We ran PBEsol on an yttrium(III) phosphide(001) slab [Fm-3m] (film thickness 16.8 Å) and found that its density of states within about 0.2 eV of the Fermi level is 0.102 states/eV per atom. We ran r2SCAN on a cadmium monoxide(110) slab [F-43m] (film thickness 10.6 Å) and found that its ionization potential is 5.86 eV.